First-principles data

α-quartz silicon(IV) oxide, pair made of Sn replacing Si and Hf replacing Si, charge +1, spin 1/2, about C1 symmetry, nucleus: O with 1 Si at 1.62 Å and 1 Hf at 1.92 Å, 2.56 Å from the atom with the most spin by HSE06 => net p spin on the atom (in its PAW sphere) 0.039 electrons
amorphous In-Zn oxide (In:Zn = 1:1), O atom (neighbours Zn at 2.03 Å (which has 4 O), In at 2.12 Å (6 O), In at 2.12 Å (5 O), In at 2.54 Å (5 O)), defect-free, quenched sample 5, 1 eV broadening, energy scale calibrated to ZnO's measured peak by r2SCAN with a full core hole (remark: such values missed their lab check; a learned potential made the glass) => onset of the O K-edge absorption (where the cross-section reaches 0.25 Mb) 531.37 eV, centroid of the O K-edge absorption (over 528 to 548 eV) 538.46 eV, peak energy of the O K-edge absorption (1st of 3 peaks) 533.5 eV, peak energy of the O K-edge absorption (2nd of 3 peaks) 537.8 eV, peak energy of the O K-edge absorption (3rd of 3 peaks) 542.3 eV
interstitial H near the interfaces of ZrO2 on an interfacial SiO2 layer on Si(001), 0.7 Å into amorphous SiO2 from interface 2, the first SiO2/ZrO2 interface, bonded to 1 O at charge +1 and to 1 Si at charge -1 by r2SCAN (remark: one site in one model; includes a wider rearrangement of the stack; its depth differs with its charge; the same calculation in HSE06 missed its lab check) => transition level above valence band of Si (+1/-1) 0.09 eV
the reaction SiFN(CH3)2* → N(CH3)2* + SiF* on Si-terminated ZrSi2(021) (axes c < a < b) by RPBE//rev-vdW-DF2 (remark: not checked against measurements) => reaction energy (each species adsorbed separately) -0.52 eV